DFT results

## SnCaO3 (Imma), (101) surface plane, O-terminated, with Sn2O2 beneath, from the bulk band edges
hybrid DFT (HSE06) results
electron affinity: 2.90 eV

## BeAg2SiS4 (I-4), point defect P_Si
r²SCAN with HSE06 band edges results
remark: further charges may be stable
transition level above valence band (+1/-1): 2.16 eV
transition level below conduction band (+1/-1): 1.22 eV
transition level above valence band (-1/-2): 3.15 eV
transition level below conduction band (-1/-2): 0.23 eV
transition level above valence band (-2/-3): 3.26 eV
transition level below conduction band (-2/-3): 0.12 eV

## Ti6Li2O13 (C2/m), (010) surface plane, Ti6Li2O13-terminated, with Ti6Li2O13 beneath
DFT (r2SCAN) results
surface energy: 0.74 J/m²

## GeNb2Te4 (P21/c)
r²SCAN+rVV10 results
exfoliation energy: 20.4 meV/Å²
exfoliation energy: 75 meV/atom
layer ionisation energy: 4.84 eV